Simulation summary

- K2ZnGeCl6 (R3): DFT-PBEsol (remark: without LO-TO splitting) top zone-centre optical mode 344 cm^-1